crystal & system & theory & remark & Hf 4f7/2 CLS relative to the substrate component [eV] & Hf 4f7/2 BE shift from the substrate line (initial-state part only) [eV] & final-state contribution to the Hf 4f7/2 core-level shift relative to the substrate peak [eV] \\
\hline
(001)-oriented monoclinic HfO$_2$ after surface hydroxylation (7.6 × 10¹⁴ OH/cm² in bridging sites) & surface Hf atom (bonded to 6 O, and to Cl of the adsorbate; 1.1 Å below the adsorbate-free surface's top heavy atom; one of 2 alike) beside reacted AlCl3 (split into AlCl2 (on Hf and O) and Cl (on Hf)), coverage 0.95 per nm² & r2SCAN ΔSCF on r2SCAN+rVV10 geometries & its lab check passed, but had no case like this; other products may be lower; less sure for a transition metal in a compound & -0.04 & -0.18 & 0.14 \\